First-principles data

rhombohedral KAlC$_2$O$_6$ (R-3m) | r2SCAN+rVV10 | ΔE$_f$: -2.10 eV per atom